When an O vacancy near the interface of La-doped HfO2/SiO2 on Si(001) (4.8 Å into the amorphous HfO2 from interface 2, the first interface of SiO2 with HfO2, total charge 0, reaction: the O vacancy + H2 → 2 H on its cations) is calculated with HSE06 hybrid DFT (remark: one path at one site in one model; the reactants have a lower arrangement; not checked against measurements), the initial-state energy, EIS, with the lone neutral site and H2 in the gas phase as the energy zero is 0.05 eV.
We ran HISS on O-vacancy defect near the interface of an amorphous HfO2 film on amorphous SiO2 (model #2) (5.3 Å into the amorphous SiO2 from interface 1, total charge 0, reaction: Si-Si + H2 → Si-H + H-Si) (remark: one path at one site in one model; not checked against measurements) and found that its initial-state energy, EIS, with the lone neutral site and H2 in the gas phase as the energy zero is 0.08 eV, its transition-state energy relative to the isolated neutral site and gas-phase H2 is 2.06 eV and its final-state energy relative to the isolated neutral site and gas-phase H2 is -1.20 eV.